Simulation summary

rev-vdW-DF2 predicts that the fcc Ir(111) / one sheet of h-BN / fcc Ir(111) junction (listed from the bottom up, matched at 13:16:13 surface cells, strained by up to 1.2%, each crystal's close-packed rows turned from the last one's by 14° then 14°, the two leads twinned, taking the sheet's zigzag rows) (remark: the same calculation in r2SCAN missed its lab check; an idealized interface) has a work of adhesion (between the lower Ir and the h-BN) of 0.47 J/m².
RPBE gives the hcp Ru(0001) / L12 Zr3Al(111) junction (bottom-to-top order, 16:3 surface-cell match, maximum strain 0.4%, 30° twist between close-packed rows of successive crystals) (remark: the same calculation in r2SCAN missed its lab check; an idealized interface) a work of adhesion (between the lower Ru and the upper Zr3Al) of 3.74 J/m².
RPBE gives the junction with 4 monolayers of bcc Nb(110) between two fcc Rh(111) electrodes (layers named in order from the bottom, domain matching 11:9:11 in surface cells, strain within 0.4%, close-packed rows offset in azimuth by 5° then 5° relative to the preceding layer, two leads crystallographically aligned) (remark: the same calculation in r2SCAN missed its lab check; an idealized interface) a work of adhesion (between the Nb and the upper Rh) of 4.39 J/m².